Calculated properties

SiO2(101) surface in the α-cristobalite phase with a silanol number of 4.9 OH/nm² (single silanols), etch step (*NH)(*O)2SiF + HF(g) + NH3(g) → (*NH)(*O)SiF2 + *OH + NH3(g) (HF breaking the Si-O back bond, with NH3 as the proton's relay; NH in place of one of the site's O neighbours), cell area 1.63 nm² / HSE06-D3(BJ)//r2SCAN+rVV10 with a CCSD(T) cluster correction (remark: not checked against measurements; a lower adsorbed state, with the proton already passed, may exist) / total adsorption energy of the two co-adsorbed reactants (negative for exothermic adsorption) -1.22 eV